Ac2OH4 (R-3m) was studied in DFT-PBEsol, where its stiffness matrix element C13 equals 32.38 GPa, its stiffness matrix element C33 equals 135.9 GPa, its stiffness matrix element C44 equals 30.99 GPa, its ν_VRH equals 0.320, its longitudinal sound velocity vl (polycrystalline) equals 3.917 km/s and its aggregate shear-wave velocity VS equals 2.015 km/s.
Within DFT (r2SCAN), Pb2SrTe3 (P-3m1) is found to have a stiffness matrix element C13 of 30.13 GPa, a stiffness matrix element C33 of 60.13 GPa, a stiffness matrix element C44 of 35.85 GPa, a ν_VRH of 0.251, a longitudinal sound velocity vl (polycrystalline) of 3.233 km/s and an aggregate shear-wave velocity VS of 1.863 km/s.
Y2Mg (I4/mmm) was studied in hybrid DFT (HSE06), where its stiffness matrix element C13 equals 29.45 GPa, its stiffness matrix element C33 equals 61.56 GPa, its stiffness matrix element C44 equals 47.19 GPa, its ν_VRH equals 0.191, its longitudinal sound velocity vl (polycrystalline) equals 4.819 km/s and its aggregate shear-wave velocity VS equals 2.978 km/s.
Within DFT (r2SCAN), FeVSrP2 (I-4m2) (remark: doubtful) is found to have a stiffness matrix element C13 of 50.34 GPa, a stiffness matrix element C33 of 98.78 GPa, a stiffness matrix element C44 of 26.22 GPa, a highest spin moment of any atom of 2.716 Bohr magnetons, a ν_VRH of 0.292 and a longitudinal sound velocity vl (polycrystalline) of 5.074 km/s.
CrLi3O3H3 (R3) was studied in DFT-PBEsol, where its stiffness matrix element C13 equals 24.09 GPa, its stiffness matrix element C33 equals 60.02 GPa, its stiffness matrix element C44 equals 18.01 GPa, its ν_VRH equals 0.279, its longitudinal sound velocity vl (polycrystalline) equals 6.006 km/s and its aggregate shear-wave velocity VS equals 3.323 km/s.
Within DFT-PBEsol, Ag2Rh5Mn (I4/mmm) (remark: not the ground state) is found to have a stiffness matrix element C13 of 157.6 GPa, a stiffness matrix element C33 of 277.1 GPa, a stiffness matrix element C44 of 112.6 GPa, a highest spin moment of any atom of 2.587 Bohr magnetons, a ν_VRH of 0.298 and a longitudinal sound velocity vl (polycrystalline) of 5.388 km/s.
Sc2TeS (P4/mmm) was studied in DFT-PBEsol, where its stiffness matrix element C13 equals 21.10 GPa, its stiffness matrix element C33 equals 210.6 GPa, its stiffness matrix element C44 equals 17.41 GPa, its ν_VRH equals 0.304, its longitudinal sound velocity vl (polycrystalline) equals 5.218 km/s and its aggregate shear-wave velocity VS equals 2.771 km/s.
Within DFT (r2SCAN), AlB2-type NbB2 (P6/mmm) is found to have a stiffness matrix element C13 of 193.6 GPa, a stiffness matrix element C33 of 438.9 GPa, a stiffness matrix element C44 of 229.3 GPa, a ν_VRH of 0.210, a longitudinal sound velocity vl (polycrystalline) of 9.185 km/s and an aggregate shear-wave velocity VS of 5.563 km/s.
ZnLiCsTe2 (I-4m2) was studied in DFT (LDA), where its stiffness matrix element C13 equals 21.41 GPa, its stiffness matrix element C33 equals 42.10 GPa, its stiffness matrix element C44 equals 20.92 GPa, its ν_VRH equals 0.250, its longitudinal sound velocity vl (polycrystalline) equals 3.214 km/s and its aggregate shear-wave velocity VS equals 1.855 km/s.
Within DFT-PBEsol, Ca2HFBr2 (P-4m2) (remark: doubtful: it relaxed to a cell whose proportions differ from the given one's by over 8%) is found to have a stiffness matrix element C13 of 15.05 GPa, a stiffness matrix element C33 of 13.30 GPa, a stiffness matrix element C44 of 15.52 GPa, a ν_VRH of 0.194, a longitudinal sound velocity vl (polycrystalline) of 3.505 km/s and an aggregate shear-wave velocity VS of 2.160 km/s.
Al4Te2SeS (R3m) was studied in r2SCAN+D3(BJ), where its stiffness matrix element C13 equals 9.67 GPa, its stiffness matrix element C33 equals 30.04 GPa, its stiffness matrix element C44 equals 8.87 GPa and its ν_VRH equals 0.241.
AgTi (P4/mmm) was studied in DFT-PBEsol, where its stiffness matrix element C13 equals 104.6 GPa, its stiffness matrix element C33 equals 194.3 GPa, its stiffness matrix element C44 equals 76.78 GPa, its ν_VRH equals 0.357, its longitudinal sound velocity vl (polycrystalline) equals 4.783 km/s and its aggregate shear-wave velocity VS equals 2.257 km/s.
Within WC, Au2BaO2 (I4_1/amd) is found to have a stiffness matrix element C13 of 71.48 GPa, a stiffness matrix element C33 of 187.6 GPa, a stiffness matrix element C44 of 9.85 GPa, a ν_VRH of 0.390, a longitudinal sound velocity vl (polycrystalline) of 3.145 km/s and an aggregate shear-wave velocity VS of 1.334 km/s.
Within hybrid DFT (HSE06), GaFeNi2N (P4/mmm) is found to have a stiffness matrix element C13 of 81.60 GPa, a stiffness matrix element C33 of 349.2 GPa, a stiffness matrix element C44 of 61.79 GPa, a highest spin moment of any atom of 2.756 Bohr magnetons, a ν_VRH of 0.290 and a longitudinal sound velocity vl (polycrystalline) of 5.865 km/s.
Within DFT-PBEsol, PbMg5SSe5 (R3) is found to have a stiffness matrix element C13 of 34.21 GPa, a stiffness matrix element C33 of 46.58 GPa, a stiffness matrix element C44 of 13.65 GPa, a ν_VRH of 0.379, a longitudinal sound velocity vl (polycrystalline) of 3.850 km/s and an aggregate shear-wave velocity VS of 1.699 km/s.
SnRaH6 (R-3) was studied in DFT-PBEsol, where its stiffness matrix element C13 equals 2.44 GPa, its stiffness matrix element C33 equals 126.5 GPa, its stiffness matrix element C44 equals 6.37 GPa, its ν_VRH equals 0.269, its longitudinal sound velocity vl (polycrystalline) equals 3.087 km/s and its aggregate shear-wave velocity VS equals 1.735 km/s.
Within DFT-PBEsol, Zn4CoNb5 (P4/mmm) is found to have a stiffness matrix element C13 of 140.5 GPa, a stiffness matrix element C33 of 216.3 GPa, a stiffness matrix element C44 of 124.9 GPa, a highest spin moment of any atom of 0.292 Bohr magnetons, a ν_VRH of 0.320 and a longitudinal sound velocity vl (polycrystalline) of 5.467 km/s.
GaLiPdBa (R3m) was studied in DFT (r2SCAN), where its stiffness matrix element C13 equals 20.19 GPa, its stiffness matrix element C33 equals 57.15 GPa, its stiffness matrix element C44 equals 6.20 GPa, its ν_VRH equals 0.364, its longitudinal sound velocity vl (polycrystalline) equals 3.301 km/s and its aggregate shear-wave velocity VS equals 1.529 km/s.
MgSr4S5 (I4/mmm) was studied in DFT (r2SCAN), where its stiffness matrix element C13 equals 21.96 GPa, its stiffness matrix element C33 equals 123.0 GPa, its stiffness matrix element C44 equals 29.11 GPa, its ν_VRH equals 0.228, its longitudinal sound velocity vl (polycrystalline) equals 5.461 km/s and its aggregate shear-wave velocity VS equals 3.241 km/s.
Au2Ni7 (P-62m) was studied in DFT-PBEsol, where its stiffness matrix element C13 equals 127.2 GPa, its stiffness matrix element C33 equals 327.6 GPa, its stiffness matrix element C44 equals 19.81 GPa, its highest spin moment of any atom equals 0.798 Bohr magnetons, its ν_VRH equals 0.436 and its longitudinal sound velocity vl (polycrystalline) equals 4.354 km/s.
Al3Cr4Ta (P4/mmm) was studied in DFT (r2SCAN), where its stiffness matrix element C13 equals 84.84 GPa, its stiffness matrix element C33 equals 245.4 GPa, its stiffness matrix element C44 equals 126.0 GPa, its highest spin moment of any atom equals 2.947 Bohr magnetons, its ν_VRH equals 0.204 and its longitudinal sound velocity vl (polycrystalline) equals 6.327 km/s.
Zn4CoMn5 (P4/mmm) was studied in DFT-PBEsol, where its stiffness matrix element C13 equals 131.0 GPa, its stiffness matrix element C33 equals 167.7 GPa, its stiffness matrix element C44 equals 128.6 GPa, its highest spin moment of any atom equals 3.046 Bohr magnetons, its ν_VRH equals 0.297 and its longitudinal sound velocity vl (polycrystalline) equals 5.505 km/s.
ZnTe (P-3m1) was studied in rev-vdW-DF2, where its stiffness matrix element C13 equals 6.42 GPa, its stiffness matrix element C33 equals 31.17 GPa, its stiffness matrix element C44 equals 5.96 GPa and its ν_VRH equals 0.268. Experimentally, ZnTe (F-43m) has a Poisson's ratio of 0.31.
Within SG4, Bi2Sr5OSe (P4/mmm) is found to have a stiffness matrix element C13 of 20.28 GPa, a stiffness matrix element C33 of 80.57 GPa, a stiffness matrix element C44 of 20.87 GPa, a ν_VRH of 0.234, a longitudinal sound velocity vl (polycrystalline) of 3.681 km/s and an aggregate shear-wave velocity VS of 2.169 km/s.